First-principles data

compound	space group	case	theory	remark	result
cubic diamond (carbon)	-	pair made of a substitutional aluminum impurity and a monovacancy (Al(C)–V(C)), total spin moment of 0 μB in the +1 charge state and 1 μB in the 0 charge state	HISS	-	mass-weighted structural difference ΔQ = (Σ m_i ΔR_i²)^½ between charge states +1 and 0 0.66 amu^½ Å; max. atomic displacement, +1/0 0.10 angstrom
monoclinic hafnium dioxide	#14	pair made of nitrogen on the oxygen site and an oxygen vacancy (N(O)–V(O)), O sites: CN = 4 to Hf, d_avg = 2.20 Å, and CN = 3 to Hf, d_avg = 2.08 Å, M = 1 μB (q = +2), 0 μB (q = +1), metastable at q = +2	hybrid DFT (HSE06)	one charge is never the lowest (negative U)	mass-weighted structural difference ΔQ = (Σ m_i ΔR_i²)^½ between charge states +2 and +1 3.63 amu^½ Å; max. atomic displacement, +2/+1 0.15 angstrom
gallium monophosphide	-	gallium interstitial (Gaᵢ), total spin moment of 0 μB in the +1 charge state and 1 μB in the 0 charge state	DFT (r2SCAN)	one charge is never the lowest (negative U)	mass-weighted structural difference ΔQ = (Σ m_i ΔR_i²)^½ between charge states +1 and 0 11.70 amu^½ Å; max. atomic displacement, +1/0 1.16 angstrom
C_i near the SiO₂/4H-SiC interface on the polar c-plane faces	-	2.1 Å into the amorphous SiO2 from interface 1, the Si face, (0001), of 4H-SiC against SiO2, bonded to 1 O at charge +2, bonded to 1 H + 1 O + 1 Si at charge -1	hybrid DFT (HSE06)	one site in one model; its rebonding leaves an atom further out short of a bond; the defect moves or rebonds away from this site; its depth differs with its charge; this method missed its lab check; includes rebonding	mass-weighted atomic displacement on charge capture or emission, ΔQ (+2/0) 15.3 amu^½ Å
magnesium monoxide	-	carbon on the oxygen site (C(O)), net magnetization 1 μB (q = +3), 2 μB (q = +2), metastable geometry for q = +3	DFT (r2SCAN)	it has rearranged away from the named sites; one charge is never the lowest (negative U)	mass-weighted structural difference ΔQ = (Σ m_i ΔR_i²)^½ between charge states +3 and +2 5.23 amu^½ Å; max. atomic displacement, +3/+2 0.99 angstrom
h-BN	P63/mmc	vacancy of N, net spin 1 μB at charge 0 and 0 μB at charge -1	DD-r2SCAN	-	mass-weighted structural difference ΔQ = (Σ m_i ΔR_i²)^½ between charge states 0 and -1 2.01 amu^½ Å; max. atomic displacement, 0/-1 0.26 angstrom
α-aluminium oxide	#167	molybdenum on the aluminum site (Mo(Al)), net magnetization 0 μB (q = -3), 1 μB (q = -4), metastable geometry for q = -3	DD-r2SCAN	a lower electronic state was found; an unsure charge correction	mass-weighted structural difference ΔQ = (Σ m_i ΔR_i²)^½ between charge states -3 and -4 1.20 amu^½ Å; max. atomic displacement, -3/-4 0.10 angstrom
aluminium nitride	-	pair made of boron on the aluminum site and a hydrogen interstitial defect (B(Al)–Hᵢ), net magnetization 1 μB (q = 0), 0 μB (q = -1), metastable geometry for q = 0	DFT (r2SCAN)	one charge is never the lowest (negative U)	mass-weighted structural difference ΔQ = (Σ m_i ΔR_i²)^½ between charge states 0 and -1 1.16 amu^½ Å; max. atomic displacement, 0/-1 0.13 angstrom
bixbyite In2O3	Ia-3	Tc on In's site, on the In site with 6 O neighbours at a mean 2.19 Å, net spin 2 μB at charge +2 and 3 μB at charge +1, in a metastable form at charge +1	DFT (r2SCAN)	-	mass-weighted structural difference ΔQ = (Σ m_i ΔR_i²)^½ between charge states +2 and +1 2.15 amu^½ Å; max. atomic displacement, +2/+1 0.16 angstrom
O-site N near the a-HfO₂/a-In₃GaZn₂O₈ interface	-	at a depth of 6.4 Å in amorphous In₃GaZn₂O₈ from interface 1, with 1 Ga, 2 In and 1 Zn nearest neighbors	hybrid DFT (HSE06)	one site in one model; the glass itself may hold the carrier; includes a wider rearrangement of the stack; not converged with the cell's size; its depth differs with its charge; this method missed its lab check; includes rebonding	mass-weighted atomic displacement on charge capture or emission, ΔQ (+4/+2) 19.5 amu^½ Å
2H-molybdenum(IV) sulfide	-	hydrogen interstitial defect (Hᵢ), total spin moment of 1 μB in the 0 charge state and 0 μB in the -1 charge state	hybrid DFT (HSE06)	-	mass-weighted structural difference ΔQ = (Σ m_i ΔR_i²)^½ between charge states 0 and -1 1.30 amu^½ Å; max. atomic displacement, 0/-1 0.23 angstrom
monoclinic ZrO2	P21/c	Mg on Zr's site, net spin 0 μB at charge 0 and 1 μB at charge -1	HISS	one charge is never the lowest (negative U)	mass-weighted structural difference ΔQ = (Σ m_i ΔR_i²)^½ between charge states 0 and -1 5.29 amu^½ Å; max. atomic displacement, 0/-1 0.85 angstrom
interstitial oxygen close to the interface of a-Al₂O₃ on 1L MoS₂	-	site 2.1 Å deep on the a-Al₂O₃ side of interface 1, coordination 1 Al + 1 O for q = +2, 2 Al + 1 H for q = -2	HSE06+D3(BJ)	one site in one model; one charge is only metastable; the glass itself may hold the carrier; its depth differs with its charge; this method missed its lab check; includes rebonding	mass-weighted atomic displacement on charge capture or emission, ΔQ (+1/0) 13.3 amu^½ Å
near-interfacial germanium vacancy in a SiO₂/Si₀.₇₅Ge₀.₂₅ heterostructure ((001) orientation, Si₀.₇₅Ge₀.₂₅ strained to match Si)	-	distance into Si₀.₇₅Ge₀.₂₅ from interface 1: 2.1 Å, first coordination shell of 1 Ge and 3 Si	hybrid DFT (HSE06)	one site in one model; the defect moves or rebonds away from this site; includes a wider rearrangement of the stack; its rebonding leaves an atom further out short of a bond; this method missed its lab check	mass-weighted atomic displacement on charge capture or emission, ΔQ (0/-1) 3.3 amu^½ Å
indium gallium zinc oxide	#10	pair made of hafnium on the indium site and an oxygen interstitial (Hf(In)–Oᵢ), cation-ordered structure, In site coordinated by 6 O, average distance 2.19 Å, total magnetic moment 1 μB for q = 0 and 0 μB for q = -1	DFT (r2SCAN)	one charge is never the lowest (negative U)	mass-weighted structural difference ΔQ = (Σ m_i ΔR_i²)^½ between charge states 0 and -1 3.41 amu^½ Å; max. atomic displacement, 0/-1 0.23 angstrom
In vacancy near the interface of HfO₂ on an In-terminated InAs(001) surface	-	3.5 Å into the InAs from interface 2, the lower cation-terminated (001) face of InAs against HfO2, at a site bonded to 4 As	hybrid DFT (HSE06)	one site in one model; one charge is only metastable; the defect moves or rebonds away from this site; this method missed its lab check; includes rebonding	mass-weighted atomic displacement on charge capture or emission, ΔQ (+1/0) 33.0 amu^½ Å